compound & space group & theory & formation energy from the elements [eV per atom] \\
\hline
BaMnCrO6 & #26 & r²SCAN+U & -2.24 \\